{"compound": "Pb3BiV3O12", "space_group": "Cc", "method": "LDA", "heat of formation [eV atom⁻¹]": -2.16}
{"compound": "delta-AuSn", "space_group": "P63/mmc", "system": "at the r2SCAN geometry", "method": "RPA", "energy required to separate the solid into free neutral atoms [eV atom⁻¹]": 3.43}